Computed values

Q: What does HSE06 give for tetragonal Ba2Ca2Sb2Se (space group I4/mmm)?
A: The calculated VBM–CBM gap is 1.01 eV.